Calculated properties

1. In6Si2O7 in P-3: DFT-r2SCAN formation energy -1.7 eV/atom